Calculated properties

Ge dangling bond with three Ge back-bonds in the near-interface region of Ge(001) covered by HfO₂, 0.7 Å into the Ge from interface 2, the lower (001) face of Ge against HfO2, total charge 0, reaction: Ge-H + HF → Ge-F + H2; DFT-r2SCAN (remark: one path at one site in one model; an end point may not be fully relaxed; the path dips below its start; not checked against measurements); energy of the reaction's starting structure, taking the isolated uncharged passivated site plus HF in vacuum as zero: -0.77 eV